Simulation summary

Compound	Symmetry	Theory	Computed least direct gap [eV]	Computed band gap with spin-orbit coupling [eV]
LaN2Y	Pna21	HSE06	2.89	2.85